We ran PBE0-D3(BJ) on gaseous Cr(CO)4 and found that its energy of the quintet relative to the singlet is 32.3 kJ/mol.